| crystal | symmetry | method | B0 [GPa] | measured |
|---|---|---|---|---|
| bismuth oxytelluride | No. 139 | PET-MAD-S 1.6 (machine-learned potential) | 72 | - |
| AgAsSiZr | No. 129 | SevenNet-l3i5 (machine-learned potential) | 109 | - |
| cubic lead hafnate | No. 221 | PBEsol | 181 | PbHfO3 (orthorhombic perovskite, Pbam): bulk modulus 142 GPa |
| CuNi5Sb2 | No. 38 | MACE-MPA-0 (machine-learned potential) | 146 | - |